{"compound": "LiZrNiIn", "space_group": "P4/nmm", "method": "DFT (PBEsol)", "formation energy [eV/atom]": -0.2}